La4Pt3Au in Pmm2, neutral Pt-on-La antisite (next to 7 Pt), 32-atom cell, from the pure elements; GGA-PBEsol (remark: doubtful); defect formation enthalpy ΔH$_f$ 2.10 eV